{"compound": "K2CuAs", "space_group": "Cmcm", "system": "electrons", "method": "r2SCAN+SOC", "absolute Seebeck coefficient S(T = 300 K) at doping level N = 1e+18 cm⁻³ [μV/K]": -406, "absolute Seebeck coefficient S(T = 300 K) at doping level N = 1e+19 cm⁻³ [μV/K]": -216, "absolute Seebeck coefficient S(T = 300 K) at doping level N = 1e+20 cm⁻³ [μV/K]": -73, "absolute Seebeck coefficient S(T = 300 K) at doping level N = 1e+21 cm⁻³ [μV/K]": -35}
{"compound": "orthorhombic Ag2PdO2", "space_group": "Immm", "system": "hole-type charge carriers", "method": "HSE06+SOC", "absolute Seebeck coefficient S(T = 300 K) at doping level N = 1e+18 cm⁻³ [μV/K]": 582, "absolute Seebeck coefficient S(T = 300 K) at doping level N = 1e+19 cm⁻³ [μV/K]": 385, "absolute Seebeck coefficient S(T = 300 K) at doping level N = 1e+20 cm⁻³ [μV/K]": 193, "absolute Seebeck coefficient S(T = 300 K) at doping level N = 1e+21 cm⁻³ [μV/K]": 63}
{"compound": "monoclinic AgInGa4Te8", "space_group": "C2", "system": "hole-type charge carriers", "method": "r2SCAN+SOC", "remark": "The undoped crystal's own electrons and holes change the coefficient by 10 μV/K or more up to 10¹⁸ per cm³ at 600 K and up to 10¹⁹ at 900 K, and the second set's often at heavier doping and lower temperature too. Those values, of which some even have their sign reversed, hang on the gap, and on giving electrons and holes the same relaxation time. r2SCAN usually makes a gap too narrow. HSE06 gives these bands a gap of 0.75 eV", "absolute Seebeck coefficient S(T = 300 K) at doping level N = 1e+18 cm⁻³ [μV/K]": 400, "absolute Seebeck coefficient S(T = 300 K) at doping level N = 1e+19 cm⁻³ [μV/K]": 229, "absolute Seebeck coefficient S(T = 300 K) at doping level N = 1e+20 cm⁻³ [μV/K]": 124, "absolute Seebeck coefficient S(T = 300 K) at doping level N = 1e+21 cm⁻³ [μV/K]": 37}
{"compound": "monoclinic silica", "space_group": "Cc", "system": "conduction electrons", "method": "HSE06+SOC", "absolute Seebeck coefficient S(T = 300 K) at doping level N = 1e+18 cm⁻³ [μV/K]": -417, "absolute Seebeck coefficient S(T = 300 K) at doping level N = 1e+19 cm⁻³ [μV/K]": -225, "absolute Seebeck coefficient S(T = 300 K) at doping level N = 1e+20 cm⁻³ [μV/K]": -75}
{"compound": "tetragonal Ag2MgGeTe4", "space_group": "I-42m", "system": "hole-type charge carriers", "method": "HSE06+SOC", "absolute Seebeck coefficient S(T = 300 K) at doping level N = 1e+18 cm⁻³ [μV/K]": 384, "absolute Seebeck coefficient S(T = 300 K) at doping level N = 1e+19 cm⁻³ [μV/K]": 216, "absolute Seebeck coefficient S(T = 300 K) at doping level N = 1e+20 cm⁻³ [μV/K]": 102, "absolute Seebeck coefficient S(T = 300 K) at doping level N = 1e+21 cm⁻³ [μV/K]": 37}
{"compound": "monoclinic Li3Zn2SbO6", "space_group": "C2/m", "system": "hole-type charge carriers", "method": "r2SCAN+SOC", "absolute Seebeck coefficient S(T = 300 K) at doping level N = 1e+18 cm⁻³ [μV/K]": 723, "absolute Seebeck coefficient S(T = 300 K) at doping level N = 1e+19 cm⁻³ [μV/K]": 526, "absolute Seebeck coefficient S(T = 300 K) at doping level N = 1e+20 cm⁻³ [μV/K]": 332, "absolute Seebeck coefficient S(T = 300 K) at doping level N = 1e+21 cm⁻³ [μV/K]": 166}
{"compound": "MgSn(PO4)2", "space_group": "C2/m", "system": "holes", "method": "HSE06+SOC", "absolute Seebeck coefficient S(T = 300 K) at doping level N = 1e+18 cm⁻³ [μV/K]": 683, "absolute Seebeck coefficient S(T = 300 K) at doping level N = 1e+19 cm⁻³ [μV/K]": 485, "absolute Seebeck coefficient S(T = 300 K) at doping level N = 1e+20 cm⁻³ [μV/K]": 291, "absolute Seebeck coefficient S(T = 300 K) at doping level N = 1e+21 cm⁻³ [μV/K]": 116}
{"compound": "Cu2Al2Se3S", "space_group": "C2", "system": "holes", "method": "r2SCAN+SOC", "absolute Seebeck coefficient S(T = 300 K) at doping level N = 1e+18 cm⁻³ [μV/K]": 505, "absolute Seebeck coefficient S(T = 300 K) at doping level N = 1e+19 cm⁻³ [μV/K]": 312, "absolute Seebeck coefficient S(T = 300 K) at doping level N = 1e+20 cm⁻³ [μV/K]": 152, "absolute Seebeck coefficient S(T = 300 K) at doping level N = 1e+21 cm⁻³ [μV/K]": 82}
{"compound": "monoclinic InGeO3", "space_group": "C2/c", "system": "hole-type charge carriers", "method": "r2SCAN+SOC", "absolute Seebeck coefficient S(T = 300 K) at doping level N = 1e+18 cm⁻³ [μV/K]": 639, "absolute Seebeck coefficient S(T = 300 K) at doping level N = 1e+19 cm⁻³ [μV/K]": 441, "absolute Seebeck coefficient S(T = 300 K) at doping level N = 1e+20 cm⁻³ [μV/K]": 252, "absolute Seebeck coefficient S(T = 300 K) at doping level N = 1e+21 cm⁻³ [μV/K]": 110}
{"compound": "monoclinic yttrium calcium oxyborate", "space_group": "Cm", "system": "hole-type charge carriers", "method": "HSE06+SOC", "absolute Seebeck coefficient S(T = 300 K) at doping level N = 1e+18 cm⁻³ [μV/K]": 662, "absolute Seebeck coefficient S(T = 300 K) at doping level N = 1e+19 cm⁻³ [μV/K]": 465, "absolute Seebeck coefficient S(T = 300 K) at doping level N = 1e+20 cm⁻³ [μV/K]": 272, "absolute Seebeck coefficient S(T = 300 K) at doping level N = 1e+21 cm⁻³ [μV/K]": 106}
{"compound": "hexagonal NaBaPdH3", "space_group": "P63/mmc", "system": "hole-type charge carriers", "method": "HSE06+SOC", "absolute Seebeck coefficient S(T = 300 K) at doping level N = 1e+18 cm⁻³ [μV/K]": 559, "absolute Seebeck coefficient S(T = 300 K) at doping level N = 1e+19 cm⁻³ [μV/K]": 362, "absolute Seebeck coefficient S(T = 300 K) at doping level N = 1e+20 cm⁻³ [μV/K]": 176, "absolute Seebeck coefficient S(T = 300 K) at doping level N = 1e+21 cm⁻³ [μV/K]": 48}
{"compound": "hexagonal Al5C3N", "space_group": "P63mc", "system": "hole-type charge carriers", "method": "r2SCAN+SOC", "remark": "The undoped crystal's own electrons and holes change the coefficient by 10 μV/K or more up to 10¹⁸ per cm³ at 900 K, and the second set's often at heavier doping and lower temperature too. Those values hang on the gap, and on giving electrons and holes the same relaxation time. r2SCAN usually makes a gap too narrow. HSE06 gives these bands a gap of 1.62 eV", "absolute Seebeck coefficient S(T = 300 K) at doping level N = 1e+18 cm⁻³ [μV/K]": 672, "absolute Seebeck coefficient S(T = 300 K) at doping level N = 1e+19 cm⁻³ [μV/K]": 474, "absolute Seebeck coefficient S(T = 300 K) at doping level N = 1e+20 cm⁻³ [μV/K]": 274, "absolute Seebeck coefficient S(T = 300 K) at doping level N = 1e+21 cm⁻³ [μV/K]": 77}